Computed values

Task: estimate the r2SCAN+rVV10 result for the Mo/o-Hf0.5Zr0.5O2/Mo stack in short circuit ((001)-oriented Pca2_1 film, (110)-oriented metal) (8 cation layers thick, ordered alloy, bcc Mo strained to match the film, abrupt single-domain model, polarization referenced to cubic fluorite, top interface with all outermost cations replaced by Y and 1/2 O removed per outermost cation, polarization pointing toward that interface) (remark: not checked against measurements).
Answer: out-of-plane polarisation at the film centre normalised to the bulk value 89 %

Q: What does harmonic transition-state theory on r2SCAN+rVV10//rev-vdW-DF2 give for the reaction CH3C(CH3)OH* → CH3C(CH3)O* + H* on Mo(110) (remark: the same calculation in rev-vdW-DF2 missed its lab check on barriers)?
A: The log10 of the forward rate constant in s⁻¹ at 200 °C is 8.7, the log10 of the forward rate constant in s⁻¹ at 300 °C is 9.4, the log10 of the forward rate constant in s⁻¹ at 400 °C is 10.0 and the base-10 logarithm of the per-site reverse rate constant in s⁻¹ at 300 °C and unit coverages is -4.5.

Q: What does r2SCAN on r2SCAN+rVV10 geometries give for a surface Al atom (bonded to 6 Ni and 4 Al, and to Mo of the adsorbate; 0.1 Å above the adsorbate-free surface's top heavy atom; one of 2 alike) beside reacted Mo(CO)6 (split into C5MoO5 (on Al and Ni) and CO (on Ni)) on bare NiAl (110) substrate (coverage 1.08 × 10¹⁴ cm⁻²) (remark: other products may be lower)?
A: The ground-state Bader charge of Al is 1.53 e, the Bader charge of Al with the core hole (hole charge included) is -0.04 e and the difference between the highest and lowest initial-state Al 2p3/2 shifts of like atoms is 0.13 eV.

Task: estimate the r2SCAN+rVV10 result for an unsupported (10-10) nanosheet of 6 cation layers taken from the wurtzite polymorph of GaN (P6_3mc) ((2×1) surface cell of 33 Å², 3 H2O adsorbed per side) (remark: not checked against measurements).
Answer: polar displacement at the film centre normalised to bulk, projected on the bulk polarisation direction 100 %, magnitude of the in-plane relative cation–anion displacement in the middle of the slab 0.640 angstrom and abs. OOP polar displacement, cations vs. anions, film center 0.000 angstrom

Q: What does r²SCAN give for wurtzite AlN with Sc on 50% of the cation sites, with the dopants filling whole columns along c (stress-free, Al24Sc24N48 cell, uniform polarization reversal through the layered hexagonal structure)?
A: The ½ΔP on switching, c-axis component is 91.6 μC cm⁻².

Q: What does r2SCAN ΔSCF on r2SCAN+rVV10 geometries give for an O atom (bonded to C and Si) of intact adsorbed Si(OEt)4 on bare Rh(111) (coverage 1.01 per nm²) (remark: its lab check passed, but had no case like this; the hole is probably overscreened in this small cell; a charge-transfer final state, so the main line may lie higher)?
A: The O 1s XPS peak position on a Fermi-referenced binding-energy scale calibrated with one measured line is 533.51 eV.

Task: estimate the PBE0-D3(BJ)/SMD//B3LYP-D4 result for the aqueous Si–O cleavage reaction between NH2OH (reacting at its O site) and SiF3-OSi(OH)3 (a molecular model of SiO2) (with 3 extra explicit water molecules and 1 M etchant, via an associative route) (remark: this method missed its lab check).
Answer: Gibbs energy change ΔG for forming the prereaction complex from the separated reactants at 25 °C 7.9 kJ/mol, G_rel of the Si–O bond-forming, H-transfer transition state TS1 (25 °C, zero at separated reactants) 19.0 kJ/mol, relative Gibbs energy of intermediate 1 (adduct, 25 °C, separated reactants = 0) -22.7 kJ/mol, G(TS2) − ΣG(isolated reactants) for the Si–O bond-forming step at 25 °C 5.7 kJ/mol, ΔG(IM2) relative to isolated reactants (adduct, T = 25 °C) -11.4 kJ/mol and TS3 free energy relative to infinitely separated reactants (Si–O scission with 2 H transfers, T = 25 °C) 25.3 kJ/mol

Task: estimate the r2SCAN + transition-state theory with r2SCAN vibrations result for the Si adatom on Mo/Si-terminated A15 Mo3Si(211) (bulk-truncated surface, most stable termination) (remark: this method missed its lab check on pure metals' adatoms; a lower path may exist; this ideal face wouldn't be stable in equilibrium).
Answer: lg D_defect (D in cm²/s, 300 °C, along [01-1]) -15.6

Q: What does rev-vdW-DF2 give for the reaction TiI4* + Si* → TiI3* + SiI* on Si-terminated TiSi(210) (axes b < c < a)?
A: The dTS(Ti-I), breaking bond is 3.24 angstrom, the d(I–Si) at the transition state for the incipient bond is 3.19 angstrom, the TS imaginary mode frequency with a frozen slab (absolute value) is 49 1/cm, the net Bader charge of the adsorbate at the transition state is -0.96 e and the ΔZPE‡ (forward) is 0.00 eV.

Q: What does optB88-vdW//rev-vdW-DF2 give for Cu(CH3) adsorbed on Cu(111) (remark: the same calculation in rev-vdW-DF2 missed its lab check)?
A: The formation energy, ΔE_form, using solid Cu, CH4 gas and H2 gas as references is 1.40 eV.

Q: What does RPBE//rev-vdW-DF2 give for Pd8Al21 (space group I4_1/a) (remark: counts from a falsely ferromagnetic state of an element)?
A: The formation enthalpy at 298 K including harmonic vibrational contributions is -0.534 eV per atom.

Task: estimate the HSE06 on r2SCAN+rVV10 geometries result for tetragonal P42/nmc ZrO2 with Sb substituting 6.25% of the cation sites and charge-compensating vacancies on 1.56% of the O sites (zero stress, one Zr30Sb2O63 special quasirandom structure (SQS)) (remark: not checked against measurements).
Answer: offset of the highest occupied level from that of the polar Pca2_1 phase, aligned at the anions -0.29 eV and conduction band minimum relative to that of the polar Pca21 phase (aligned at the anions) 0.52 eV

Task: estimate the rev-vdW-DF2//r2SCAN+rVV10 result for an inhibitor layer of imidazole (bound by imidazole → imidazole*) on non-crystalline Al2O3 with 7.2 surface OH groups per square nanometer (surface cell area 1.11 nm²) (remark: r2SCAN+rVV10 missed its lab check on layers' densities and losses; one more molecule would fit; one patch of a glass that a learned potential made; the slab has a lower form).
Answer: saturation uptake per unit area, until sites run out or further molecules gain over 0.5 eV less than the first 0.9 molecules per nm²

Task: estimate the r2SCAN on r2SCAN+rVV10 geometries result for Ba-for-Pb substitution at the (100) 180° domain wall of tetragonal PbTiO3 (epitaxially strained to SrTiO3 (a and b fixed), charge state q = 0, defect at fractional coordinates (0, 0, 0) of the non-polar parent cell, one defect per 65 Å² of wall) (remark: not checked against measurements).
Answer: domain-wall binding energy of the defect (positive = bound) 0.174 eV and absolute energy difference between the two domains 0.001 eV

Q: What does GGA-PBEsol give for polar orthorhombic (Pca21) HfO2 with Gd on 6.25% of the cation sites and compensating vacancies on 1.56% of the O sites ((001) film at -3% biaxial strain, one quasi-random Hf30Gd2O63 cell) (remark: not checked against measurements; 4f levels left out)?
A: The computed electronic band gap (counting any defect levels) is 3.34 eV.

Task: estimate the RPBE//rev-vdW-DF2 result for Al(CH3CH(CH2)CH3)2* + TiBr4* → Al(CH3CH(CH2)CH3)2Br* + TiBr3* on the Al-terminated γ-TiAl(110) surface (remark: may include the slab's own magnetism; the program warned about an electronic state; close to its periodic image, so may depend on the cell's size; a lower minimum lies just before the saddle).
Answer: activation energy Ea (reference: reactants adsorbed separately) 0.36 eV